DFT (r2SCAN) gives the (001) face of KBa$_2$Bi$_2$O$_7$ (#139) a surface energy of 0.5 J/m2.

DFT (r2SCAN) predicts that the (102) face of ZnInAlGeN$_4$ (#82) has a surface energy of 2.0 J/m2.

DFT (PBEsol) gives the (10-10) face of RuPt (#187) a surface energy of 2.3 J/m2.

DFT (r2SCAN) gives the (21-31) face of Ba$_2$HgF$_6$ (#164) (remark: perhaps lowered by a distortion) a surface energy of 0.4 J/m2.

DFT (PBEsol) gives the (01-15) surface of Mo4N2H (R3m) a surface energy of 2.8 J/m2.

DFT (r2SCAN) gives the (100) surface of PdPtP4 (P21/c) a surface energy of 1.4 J/m2.

DFT (r2SCAN) gives the (101) surface of Ba4SrO4 (I4/m) a surface energy of 0.2 J/m2.

r²SCAN+rVV10 predicts that the (10-14) face of LiBiSe$_2$ (#166) has a surface energy of 0.4 J/m2.

r²SCAN+rVV10 gives the (010) face of Tl$_2$PdAs$_4$Se$_8$ (#8) a surface energy of 0.3 J/m2.

DFT (r2SCAN) gives the (101) surface of Pm2Si2O7 (P21/c) a surface energy of 1.1 J/m2.

DFT (r2SCAN) gives the (111) surface of Ir3Ge7 (Im-3m) a surface energy of 1.0 J/m2.

DFT (r2SCAN) predicts that the (212) face of ScFePt$_2$ (#123) has a surface energy of 1.8 J/m2.

DFT (r2SCAN) predicts that the (111) face of Si$_{27}$As$_4$ (#217) (remark: may be polar) has a surface energy of 1.5 J/m2.

DFT (r2SCAN) gives the (321) surface of Be7B3 (Im-3m) (remark: perhaps lowered by a distortion) a surface energy of 1.1 J/m2.

DFT (r2SCAN) gives the (120) face of MgBeTe$_2$ (#33) a surface energy of 0.3 J/m2.

DFT (r2SCAN) predicts that the (102) face of ZnGa$_2$TiN$_4$ (#121) has a surface energy of 1.9 J/m2.